First-principles data

r2SCAN run on Co66B23P11 metallic glass (at.%) (remark: a learned potential made the glass) finished: dens. = 7.75 g/cm³
r2SCAN+rVV10 run on amorphous In56Mg24Si20 oxide (remark: a learned potential made the glass) finished: c_v (harmonic, 100 K) = 0.190 J/g·K, c_v (harmonic, 150 K) = 0.286 J/g·K, c_v (harmonic, 200 K) = 0.360 J/g·K, c_v (harmonic, 250 K) = 0.416 J/g·K, c_v (harmonic, 300 K) = 0.459 J/g·K, c_v (harmonic, 400 K) = 0.514 J/g·K
r2SCAN+rVV10 run on a-Ge8Te20Se72 (at.%) (remark: a learned potential made the glass; its conductivities tend to be high) finished: Cahill-Watson-Pohl minimum thermal conductivity at room temperature = 0.23 W/m-K, κ_min (Cahill-Pohl, high-T limit) = 0.24 W/m-K, longitudinal wave velocity = 2.08 km/s, transverse sound velocity v_t = 1.09 km/s
r2SCAN+rVV10 run on a-Si50H33N17 (1.855 g/cc) (remark: a learned potential made the glass; this method failed its lab check; its conductivities tend to be low) finished: vibrational thermal conductivity at 600 K in the Allen–Feldman model = 0.522 W/m-K
HSE06 run on a-O60La20Al20, O vacancy, mean across sites (remark: this method missed its lab check; a learned potential made the glass) finished: vertical transition level (0 → +1) relative to the valence band maximum = 1.67 eV, E_CBM − ε_vert(0→+1) = 3.59 eV, vertical transition level (-1 → 0) relative to the valence band maximum = 3.72 eV, E_CBM − ε_vert(-1→0) = 1.53 eV
r2SCAN+rVV10 run on a-(SnO2)0.708(Ga2O3)0.124(ZnO)0.169 (remark: a learned potential made the glass; this method failed its lab check; its conductivities tend to be low) finished: vibrational thermal conductivity at 100 K in the Allen–Feldman model = 0.444 W/m-K, vibrational thermal conductivity at 150 K in the Allen–Feldman model = 0.597 W/m-K, vibrational thermal conductivity at 200 K in the Allen–Feldman model = 0.704 W/m-K, vibrational thermal conductivity at 250 K in the Allen–Feldman model = 0.778 W/m-K, vibrational thermal conductivity at 400 K in the Allen–Feldman model = 0.895 W/m-K, vibrational thermal conductivity at 500 K in the Allen–Feldman model = 0.931 W/m-K
r2SCAN+rVV10 run on a-Si0.56Al0.35Zr0.09O1.03N0.53 (remark: a learned potential made the glass) finished: Cahill-Watson-Pohl minimum thermal conductivity at room temperature = 1.3 W/m-K, κ_min (Cahill-Pohl, high-T limit) = 1.7 W/m-K, longitudinal wave velocity = 7.64 km/s, transverse sound velocity v_t = 4.34 km/s
r2SCAN+rVV10 run on amorphous Ge43S40Te17 (remark: a learned potential made the glass) finished: c_v (harmonic, 100 K) = 0.233 J/g·K, c_v (harmonic, 150 K) = 0.289 J/g·K, c_v (harmonic, 200 K) = 0.321 J/g·K, c_v (harmonic, 250 K) = 0.339 J/g·K, c_v (harmonic, 300 K) = 0.350 J/g·K, c_v (harmonic, 400 K) = 0.362 J/g·K
r2SCAN+rVV10 run on a-As17Te64Se19 (at.%) (remark: a learned potential made the glass) finished: c_v (harmonic, 100 K) = 0.184 J/g·K, c_v (harmonic, 150 K) = 0.205 J/g·K, c_v (harmonic, 200 K) = 0.214 J/g·K, c_v (harmonic, 250 K) = 0.219 J/g·K, c_v (harmonic, 300 K) = 0.222 J/g·K, c_v (harmonic, 400 K) = 0.224 J/g·K
r2SCAN run on a-Si58N42 (2.301 g/cc) (remark: a learned potential made the glass) finished: static relative permittivity ε_r = 10.563
r2SCAN run on amorphous In44Sn36Zn20 oxide (remark: a learned potential made the glass) finished: static relative permittivity ε_r = 17.342
r2SCAN+rVV10 run on a-(Ta2O5)0.77(La2O3)0.12(Al2O3)0.11 (remark: a learned potential made the glass) finished: dens. = 7.11 g/cm³
HSE06 run on a-O66.67Si33.33, F on the O site (remark: this method missed its lab check; a learned potential made the glass; HSE06 spreads holes too much in silica; only 3 of 6 sites gave a value) finished: σ of the vertical level E − E_V over sites, q = +1 → 0 = 0.06 eV
r2SCAN+rVV10 run on a-Sb31Se56S13 (at.%) (remark: a learned potential made the glass; this method failed its lab check; its conductivities tend to be low) finished: vibrational thermal conductivity at 100 K in the Allen–Feldman model = 0.156 W/m-K, vibrational thermal conductivity at 150 K in the Allen–Feldman model = 0.164 W/m-K, vibrational thermal conductivity at 200 K in the Allen–Feldman model = 0.168 W/m-K, vibrational thermal conductivity at 250 K in the Allen–Feldman model = 0.169 W/m-K, vibrational thermal conductivity at 400 K in the Allen–Feldman model = 0.171 W/m-K, vibrational thermal conductivity at 500 K in the Allen–Feldman model = 0.172 W/m-K
r2SCAN+rVV10 run on amorphous Si83Li17 oxide (remark: a learned potential made the glass) finished: electronic dielectric constant = 2.20, total static dielectric constant = 4.54
r2SCAN+rVV10 run on amorphous Si59P25Al16 oxide (remark: a learned potential made the glass) finished: dens. = 2.30 g/cm³